DFT results

transition-state theory on ωB97M-V//r2SCAN+rVV10 run on Si(111) surface with H termination, reaction SiCl2(g) + H* → SiHCl2* (insertion in a surface bond) at a surface Si atom, 1.15 nm² surface cell (remark: not checked against measurements) finished: log10 of the reaction rate per free site in s⁻¹ from the gas at 1 Torr and 400 °C = -1.5, log10 of the reaction rate per free site in s⁻¹ from the gas at 1 Torr and 600 °C = -0.7, log10 of the reaction rate per free site in s⁻¹ from the gas at 1 Torr and 800 °C = -0.2, log10 of the reaction rate per free site in s⁻¹ from the gas at 1 Torr and 1000 °C = 0.1, log10 k (s⁻¹) for barrier crossing from the adsorbed state, 400 °C = 7.6, log10 k (s⁻¹) for barrier crossing from the adsorbed state, 600 °C = 8.6
transition-state theory on HSE06-D3(BJ)//r2SCAN+rVV10 run on a-SiO2 surface, OH coverage 4.1 nm⁻², etch step (*O)SiF3 + H2O(g) → *OH + SiF3(OH)(g) (H2O breaking the last Si-O back bond; once the site has reacted with 1 HF), Si site with initial d(Si–F) = 1.56, 1.57, 1.57 Å and d(Si–O) = 1.59 Å, 1.45 nm² supercell (remark: r2SCAN+rVV10 missed its lab check on barriers; a higher saddle may lie on the way; one patch of a glass that a learned potential made; one site of one small amorphous model; the surface is metastable, as it has a lower form) finished: log10 of the reaction rate per free site (s⁻¹) from the gas at 1 Torr and 250 °C = -2.1, log10 of the reaction rate per free site (s⁻¹) from the gas at 1 Torr and 600 °C = -0.5, log10 k (k in s⁻¹) at 25 °C, starting from the adsorbed state = -6.4, log10 k (k in s⁻¹) at 250 °C, starting from the adsorbed state = 1.6, log10 k (k in s⁻¹) at 600 °C, starting from the adsorbed state = 5.8
transition-state theory on r2SCAN+rVV10 run on H-terminated Si(001)-(2×1) apart from the reaction site, with one C atom in the nearest equivalent top-layer site not bonded to the reaction site, reaction SiHCl3(g) → SiHCl2* + Cl* (dissociative adsorption) at the two atoms of one dimer (bare Si and bare Si), 2.36 nm² surface cell (remark: this method missed its lab check on barriers) finished: log10 of the reaction rate per free site in s⁻¹ from the gas at 1 Torr and 400 °C = 1.9, log10 of the reaction rate per free site in s⁻¹ from the gas at 1 Torr and 600 °C = 1.8, log10 of the reaction rate per free site in s⁻¹ from the gas at 1 Torr and 800 °C = 1.8, log10 of the reaction rate per free site in s⁻¹ from the gas at 1 Torr and 1000 °C = 1.8, log10 k (s⁻¹) for barrier crossing from the adsorbed state, 400 °C = 10.0, log10 k (s⁻¹) for barrier crossing from the adsorbed state, 600 °C = 10.4
transition-state theory on HSE06-D3(BJ)//r2SCAN+rVV10 run on clean Si(001)-2×1, with its top two layers of Ge, reaction PH3(g) → PH2* + H* (dissociative adsorption) at the two atoms of one dimer (bare Ge and bare Ge), 2.36 nm² cell (remark: r2SCAN+rVV10 missed its lab check on barriers) finished: log10 of the reaction rate per free site in s⁻¹ from the gas at 1 Torr and 400 °C = 2.7, log10 of the reaction rate per free site in s⁻¹ from the gas at 1 Torr and 600 °C = 2.7, log10 of the reaction rate per free site in s⁻¹ from the gas at 1 Torr and 800 °C = 2.7, log10 of the reaction rate per free site in s⁻¹ from the gas at 1 Torr and 1000 °C = 2.7, log10 k (s⁻¹) for barrier crossing from the adsorbed state, 400 °C = 4.8, log10 k (s⁻¹) for barrier crossing from the adsorbed state, 600 °C = 6.5
transition-state theory on HSE06-D3(BJ)//r2SCAN+rVV10 run on H:InP(001)-2×2, reaction GaCH3(g) + H* → GaH(CH3)* (insertion in a surface bond) at a surface P atom, 1.39 nm² periodic cell with one H atom on every dimer (remark: not checked against measurements) finished: log10 of the reaction rate per free site in s⁻¹ from the gas at 1 Torr and 400 °C = 4.6, log10 of the reaction rate per free site in s⁻¹ from the gas at 1 Torr and 550 °C = 4.2, log10 of the reaction rate per free site in s⁻¹ from the gas at 1 Torr and 700 °C = 4.0, log10 k (s⁻¹) for barrier crossing from the adsorbed state, 400 °C = 9.1, log10 k (s⁻¹) for barrier crossing from the adsorbed state, 550 °C = 9.8, log10 k (s⁻¹) for barrier crossing from the adsorbed state, 700 °C = 10.2